Simulation summary

In experiments on AlTaO4 (alumotantite, Pbcn), the density is 7.47 g/cm³. Within r²SCAN, AlTaO$_4$ (aluminum orthotantalate) (space group C2/m, #12) is found to have a density of 6.41 g/cc, a formation energy ΔE$_{cp}$ relative to the most competing phases of 7 meV atom⁻¹ and a cohesive energy of 7.02 eV/atom.
a (001)-oriented Ga1 Ni2 Pu1 surface (space group Pmma, #51) was studied in RPBE, where its ΔE_N (RPBE) equals -0.55 eV.
Within G0W0@r²SCAN, α-strontium metasilicate (against: Si) is found to have a calculated G₀W₀ gap of 7.85 eV.
MgZn2P2 (space group P-3m1) was studied in r²SCAN, where its net magnetization equals 0.00 μ_B/atom.
Within r²SCAN+rVV10, 1T-chromium disulfide is found to have an enthalpy of formation of -0.76 eV/atom.
Within r²SCAN+U+rVV10, Cu1 Eu1 Gd1 O4 (space group I4mm, #107) is found to have an enthalpy of formation of -2.77 eV/atom.
Within r²SCAN, Ag1 Cd1 Cu1 Se4 Sn1 (space group I-4, #82) is found to have a density of 5.69 g/cc, a formation energy ΔE$_{cp}$ relative to the most competing phases of 13 meV atom⁻¹ and a cohesive energy of 3.07 eV/atom.
Within r²SCAN, a (11-20)-oriented In1 Ru4 Zr3 surface (space group R-3m, #166) (remark: on (11−20), with the saddle 0.51 eV below the gas) is found to have an energy barrier for dissociating gaseous H$_2$O on the surface (r²SCAN) of 0.00 eV.